[rev-vdW-DF2] Al(C2H5)2(MeCp) adsorbed on Al-terminated D023-ZrAl3(110) (remark: some starts fell apart, so it may be short-lived): zero-point energy change on adsorption (ΔZPE) = -0.03 eV, Bader net charge Q_ads = -0.52 e, adsorbate-induced work function change, one adsorbate per 2.45 nm² = -0.32 eV, harmonic ν_max of the adsorbate = 3119 cm^-1
[transition-state theory on RPBE with r2SCAN+rVV10's prefactor] Sn/Ru(0001) (single adatom) (remark: the same calculation in r2SCAN+rVV10 missed its lab check on barriers): hopping rate per path in the easiest direction at 25 °C = 7e+10 s⁻¹
[r²SCAN] alpha-quartz SiO2, complex of Zr replacing Si and Zr replacing Si, μ_tot(q = 0) = 0 μB, μ_tot(q = -1) = 1 μB, q = -1 in a metastable atomic configuration (remark: the same atoms are lower as another defect; the pair isn't bound at some charges; one vibration describes it poorly; such barriers missed their lab check, and real ones can be far lower): classical electron-capture energy barrier from the crossing of the configuration-coordinate curves, initial charge 0 = 0.31 eV
[r2SCAN on HSE06 geometries] cubic Y2O3, complex of Ge replacing Y and Ca replacing Y, charge +2, spin 1, on the Y site with 6 O at a mean 2.28 Å and the Y site with 6 O at a mean 2.28 Å, about C1 symmetry, nucleus: O with 1 Ge at 1.78 Å, 2 Y at 2.46 to 2.64 Å and 1 Ca at 2.68 Å, 3.08 Å from the atom with the most spin: ¹⁷O NQCC = -5.82 MHz, spin-up minus spin-down electron count in the atom's Voronoi cell = 0.083 electrons
[r2SCAN ΔSCF on HSE06 geometries] SiO2 on the polar faces of 4H-SiC, C atom (bonded to 1 C at 1.57 Å and 3 Si at 1.92 to 1.94 Å; 1.7 Å from the defect's centre; 5.9 Å into the 4H-SiC from the interface at the C face (000-1) of 4H-SiC) at a Si vacancy (charge +1; spin moment 1 μB; 6.4 Å into the 4H-SiC from the interface at the C face (000-1) of 4H-SiC) in a stack (remark: atoms' shifts narrowly missed their lab check; one small model of the interface; the mean of any spin-split line; atoms move off their sites): EB(C 1s) − ⟨EB⟩(C 1s inside defect-free 4H-SiC) = 1.10 eV
[PBEsol ΔSCF on r2SCAN+rVV10 geometries] bare C54-phase TiSi2(001), C atom (bonded to H and 2 C; one of 4 alike) of intact adsorbed benzotriazole, θ = 0.64 nm⁻² (remark: not checked against measurements; the thin slab distorts; the surface is metastable, as it has a lower form): core-level C 1s binding-energy shift (relative to C bonded to H and 2 C in gaseous benzotriazole, a mean over 4 such atoms, after adding the adsorbate-free surface's work function) = -2.02 eV
[HSE06 on r2SCAN geometries] a-InZnO (In:Zn = 1:3), O atom (bonded to 2 In and 1 Zn at 1.95 to 2.13 Å), no defects, quench #6 (remark: such values missed their lab check; a learned potential made the glass): electric quadrupole coupling constant C_Q of the O-17 nucleus = 4.11 MHz
[B3LYP-D4/C-PCM with no outer waters] [Mn(C3H4N2)2(H2O)4]2+ (solvent: water), octahedral, sextet, ligand bound by 2 ring N, protonated at ring N ×2; ligand, in any protonation state: imidazole: highest ν_harm = 3837 cm^-1
[r²SCAN] diamond (Fd-3m) with Sb_C defects at a concentration of 2.8×10²¹ cm⁻³ (site fraction 1.56%), periodic charge-neutral doping, pristine r2SCAN lattice constants, SOC not included (remark: not checked against measurements): electron–dopant scattering potential (rms matrix element × cell volume) for states 0.88 Å⁻¹ apart and 0.00 eV from the band edge = 46 eV Å³
[ωB97M-V/SMD//B3LYP-D4] aqueous-phase scission of the gallium–oxygen bond in GaCl2(H2O)-OGa(OH)2(H2O) (a molecular model for Ga2O3) by the HF2⁻ ion, 3 addl. explicit H2O, 1 M etchant, alt. path (not lowest found), ligand association at the metal first (remark: this method missed its lab check; the metal has fewer neighbors than in many solids, so may react far more easily than its film; the metal may hold too few waters; ωB97M-V's barriers on metals are below measured ones; forms with a further bridge, which can be much lower, were left out): Gibbs free energy barrier at 25 °C (largest rise from the reactants or any preceding minimum) = 39.6 kJ/mol
[harmonic transition-state theory on RPBE//rev-vdW-DF2] reaction Al(iPr-amd)Cl2* → Al(iPr-amd)Cl* + Cl* on Al/Cu-terminated η2-CuAl(001) (axes b < c < a), iPr-amd: N,N'-diisopropylacetamidinate (remark: the reactant is unbound in this method, so this means little): log10 of the forward rate constant in s⁻¹ at 200 °C = 12.6, log10 of the forward rate constant in s⁻¹ at 300 °C = 12.6, log10 of the forward rate constant in s⁻¹ at 400 °C = 12.6
[r2SCAN+rVV10] a single Mg adatom at a close-packed step of Al(100) (remark: this method missed its lab check on barriers): activation energy for adatom hopping on the upper terrace = 0.446 eV, migration barrier along the step bottom, by hopping = 0.220 eV, energy barrier for an adatom at the upper step edge to hop down to the lower terrace = 0.611 eV, Ehrlich–Schwöbel barrier via hopping (saddle-point energy at the step minus that on the terrace) = 0.150 eV, downhill exchange barrier at the step, from the upper edge = 0.538 eV, ES barrier for descent by exchange, E_saddle(step) − E_saddle(terrace) = 0.077 eV
[ωB97X-D3(BJ)] gaseous YCl2(OSiMe3)⁻, doublet, anion of: dichloro(trimethylsiloxo)yttrium: Y partial atomic charge (Hirshfeld) = 0.23 e, net charge on each Cl atom from Hirshfeld population analysis = -0.39 e, Hirshfeld charge on the trimethylsiloxo ligand = -0.44 e, Hirshfeld Nα − Nβ for the Y atom = 0.93, Hirshfeld spin population ρ_spin of each Cl = 0.02, trimethylsiloxo-ligand Hirshfeld spin population = 0.03
[r2SCAN+rVV10//rev-vdW-DF2] reaction Pt(CH3)3(Cp)* → Pt(CH3)2(Cp)* + CH3* on Si-terminated PtSi(011) (axes b < a < c) precovered with 3.8 N(CH3)2 per nm², periodic surface cell of 1.58 square nanometres (remark: the same calculation in rev-vdW-DF2 missed its lab check on clean surfaces' barriers): activation energy from the adsorbed reactant = 0.91 eV, apparent activation energy relative to the gas-phase reactant = 0.31 eV
[r²SCAN] a-InZnO (In:Zn = 2:1), O atom (bonded to 1 In and 3 Zn; 3.41 Å from the defect) at interstitial H (charge -1; as H on metal; nearest metals Zn at 1.7 Å, In at 1.9 Å, In at 2.7 Å, In at 3.1 Å and In at 3.2 Å) (remark: not checked against measurements; a learned potential made the glass; usually not the lowest form at this charge; without the cell's charged background, about 0.2 eV higher per unit of positive charge; with the core hole its sign may differ): O 1s binding energy shift in the initial-state approximation, relative to the O mean in the pristine film = -0.27 eV, O 1s BE shift (initial state only, same atom, defective minus pristine) = 0.07 eV
[HISS] interstitial O near the a-SiO2/a-InGaZnO4 interface (model 2), 6.3 Å into the amorphous InGaZnO4 from interface 2, bonded to 1 Ga + 1 In + 1 Zn at charge +2, bonded to 1 Ga + 1 In + 1 Zn at charge -2 (remark: one site in one model; a metastable level in HSE06; the defect moves or rebonds away from this site; not converged with the cell's size; its depth differs with its charge; the same calculation in HSE06 missed its lab check): Fermi level above the amorphous InGaZnO4 VBM at which charge states -1 and -2 have equal formation energy = 1.74 eV